Calculated properties

At the r2SCAN+rVV10 level, a Cr adatom on Ta(100) (remark: functionals disagree on its spin) shows a d_min(adatom–Ta) at the saddle point of the lowest-energy hopping path of 2.34 angstrom, a height h at the TS of the most favorable hop, above the top atom of the clean surface of 1.10 angstrom, a Bader charge at the saddle point for the most favorable hop of -0.15 e and an adatom local spin magnetic moment, magnitude, by Hirshfeld analysis at the saddle of the minimum-barrier hop of 2.79 μ_B.